DFT results

Fe2Co2PtNi (space group Amm2, orthorhombic), (001)-plane biaxial strain: -1% / GGA-PBE / a-axis length: 2.858 Å / cell parameter along the b axis: 5.596 Å / cell length c: 18.19 Å / crystallographic density D_x: 11.04 g/cc / average nearest-neighbour interatomic distance: 2.454 Å / minimum distance from Pt to its nearest neighbors: 2.657 Å
WGe2SiO8 (space group Immm, orthorhombic) / AM05 / near-Fermi-level density of states (DOS, window half-width ≈ 0.4 eV): 0.238 states/eV per atom
MgZn2O3 (space group Cc), -4.5% uniaxial strain along [001] / GGA-PBEsol / distance from zinc to the furthest atom in its first coordination sphere: 1.994 Å / mean transverse strain ε_trans: 1.561 %
Ge2STe (space group Cm, monoclinic), (100)-plane biaxial strain: -2% / MACE-MPA-0 (machine-learned potential) / volume per atom: 24.6 A^3/atom